Calculated properties

crystal	case	theory	remark	result
bare W(110)	reaction Hf(OiPr)4 → C12H27HfO4* + H* (by C-H scission; Hf(OiPr)4 = tetraisopropoxohafnium) at a full inhibitor layer of bis(dimethylamino)dimethylsilane (bound by SiMe2(NMe2)2 → SiC4H12N* + C2H6N*; 1.3 per nm²), 1.48 nm² cell	optB88-vdW//r2SCAN+rVV10	not checked against measurements; an unconfirmed saddle; the inhibitors move aside, over an unknown barrier	transition-state energy relative to the separated reactants 0.35 eV; activation energy Ea referenced to the adsorbed state 1.56 eV; transition-state energy difference between the inhibited and uninhibited surfaces (inhibited − uninhibited, each at its best site) 3.22 eV
amorphous SiO2 surface bearing 4.1 OH groups per nm²	reaction O-[C3H9Si]* + WCl5 → O-WCl4* + [C3H9Si]Cl at a full inhibitor layer of (dimethylamino)trimethylsilane (bound by SiMe3(NMe2) + H* → SiC3H9* + C2H7N; 2.8 per nm²), less one molecule per cell,, 1.45 nm² cell	rev-vdW-DF2//r2SCAN+rVV10	not checked against measurements; an unconfirmed saddle; one patch of a glass that a learned potential made; the slab has a lower form	transition-state energy relative to the separated reactants 1.08 eV; activation energy Ea referenced to the adsorbed state 1.73 eV
clean (0001) surface of ruthenium	reaction Hf(NMe2)4 → C8H23HfN4* + H* (by C-H scission; Hf(NMe2)4 = tetrakis(dimethylamido)hafnium) at a full inhibitor layer of isopropanol (bound by iPrOH → C3H7O* + ½ H2; 3.8 per nm²), less one molecule per cell,, 1.57 nm² cell	r2SCAN+rVV10	not checked against measurements; the inhibitors move aside, over an unknown barrier	transition-state energy relative to the separated reactants -0.47 eV; activation energy Ea referenced to the adsorbed state 0.71 eV; transition-state energy difference between the inhibited and uninhibited surfaces (inhibited − uninhibited, each at its best site) 3.11 eV
amorphous Al2O3 surface bearing 7.2 OH groups per nm²	reaction O-H* + HfCl4 → O-HfCl3* + HCl at a full inhibitor layer of aniline (bound by aniline + OH* → C6H6N* + H2O; 4.5 per nm²), less one molecule per cell,, 1.11 nm² cell	HSE06-D3(BJ)//r2SCAN+rVV10	not checked against measurements; a higher saddle may lie on the way; from a constrained structure, not a true saddle; one patch of a glass that a learned potential made; the slab has a lower form	transition-state energy relative to the separated reactants -0.71 eV; activation energy Ea referenced to the adsorbed state 1.01 eV; transition-state energy difference between the inhibited and uninhibited surfaces (inhibited − uninhibited, each at its best site) 1.17 eV
amorphous Si3N4 with surface densities of 4.3 NH2 and 4.3 NH per nm²	reaction [C5H7O2]* + HfCp2Me2 → Me* + [C5H7O2]Hf(C5H5)2Me (HfCp2Me2 = bis(cyclopentadienyl)dimethylhafnium) at a full inhibitor layer of acetylacetone (enol) (bound by Hacac + NH2* → C5H7O2* + NH3; 3.4 per nm²), 1.16 nm² cell	optB88-vdW//r2SCAN+rVV10	not checked against measurements; from a constrained structure, not a true saddle; its edge-sharing tetrahedra may be unusually reactive; one patch of a glass that a learned potential made; the slab has a lower form	transition-state energy relative to the separated reactants 4.27 eV; activation energy Ea referenced to the adsorbed state 5.19 eV
bare TiN(100)	reaction Ru(EtCp)(dmpd) → Ru(EtCp)* + dmpd* (Ru(EtCp)(dmpd) = (2,4-dimethylpentadienyl)(ethylcyclopentadienyl)ruthenium) at a full inhibitor layer of butanethiol (bound by BuSH → C4H9S* + ½ H2; 5.6 per nm²), less one molecule per cell,, 1.78 nm² cell	optB88-vdW//r2SCAN+rVV10	not checked against measurements; from a constrained structure, not a true saddle; the inhibitors move aside, over an unknown barrier; the reference layer relaxed to a lower form	transition-state energy relative to the separated reactants 7.82 eV; transition-state energy difference between the inhibited and uninhibited surfaces (inhibited − uninhibited, each at its best site) 7.84 eV